Calculated properties

crystal	case	functional	remark	thermodynamic threshold energy at 0 K [eV]
gas-phase ion-pair formation e⁻ + InMe(NCO) → InMe⁺ + NCO⁻ + e⁻	-	r²SCAN-D4//ωB97X-D3(BJ)	not checked against measurements	6.62
gas-phase DEA reaction ZrHF2 + e⁻ → ZrHF⁻ + F	-	ωB97M-V//ωB97X-D3(BJ)	not checked against measurements	6.10
gas-phase dissociative ionization e⁻ + RuCpCl(CO) → RuCl(CO)⁺ + Cp + 2 e⁻	-	ωB97M-V//ωB97X-D3(BJ)	not checked against measurements	12.48
gas-phase ion-pair formation e⁻ + nPrSH → C2H5⁺ + CH2SH⁻ + e⁻	parent molecule: 1-propanethiol	B2GP-PLYP-D3(BJ)//ωB97X-D3(BJ)	not checked against measurements	11.02
the gas-phase dissociative electron attachment e⁻ + SF4Br → SF4 + Br⁻	-	CCSD(T)//ωB97X-D3(BJ)	not checked against measurements; a species has a lower, rearranged form; the neutral has a lower form	-4.13
gas-phase dissociative ionization e⁻ + AgMe → Ag⁺ + CH3 + 2 e⁻	-	r²SCAN-D4//ωB97X-D3(BJ)	not checked against measurements	9.53
gas-phase dissociative electron attachment e⁻ + MoEtCl → MoEt + Cl⁻	-	PBE0-D3(BJ)//ωB97X-D3(BJ)	not checked against measurements	0.86
polar dissociation of gaseous SiF3(O2CH) under electron impact (negative ion: SiF3⁻, positive ion: rearranged O2CH⁺)	-	PBE0-D3(BJ)//ωB97X-D3(BJ)	not checked against measurements	10.49
gas-phase ion-pair formation e⁻ + Hf(SiMe3)(OMe)3 → Hf(SiMe3)(OMe)2⁺ + OCH3⁻ + e⁻	-	PBE0-D3(BJ)//ωB97X-D3(BJ)	not checked against measurements	9.51
gas-phase electron-impact dissociative ionization e + SF3Cl → SF3⁺ + Cl + 2e	-	B2GP-PLYP-D3(BJ)//ωB97X-D3(BJ)	not checked against measurements	10.60
S⁺ + In + 2e⁻ channel in the electron ionization of gas-phase InS	-	CCSD(T)//ωB97X-D3(BJ)	not checked against measurements	13.24
the gas-phase dissociative electron attachment e⁻ + SiMe3(NHSiMe3) → SiMe2(NHSiMe3) + CH3⁻	-	ωB97M-V//ωB97X-D3(BJ)	not checked against measurements	3.96